Simulation summary

When Ge₅MoN₈ (Pmma) (pair in the close arrangement) is calculated with TPSS (remark: doubtful: the moment doesn't fit the electron count, so bands are partly filled on this k-mesh), the net μ_spin per cell is 1.333 μB and the maximum local spin moment is 0.535 μB.
We ran vdW-DF3-opt1 on the (10-10) surface of ScTiIr (P-62m) (15.0 Å film) and found that its vacuum work function is 3.6 eV.
We ran N12 on an In substitutional on Pd in Ba₅Pd₂Sn (Fmmm) (site fraction 1/8) and found that its theoretical highest occupied to lowest unoccupied eigenvalue gap is 0.000 eV.
We ran PBEsol on a Te substitutional on Ga in cubic GaSb (site fraction 1/16) (remark: doubtful: it includes the strain energy of another functional's geometry) and found that its energy of substitution is 2.0 eV.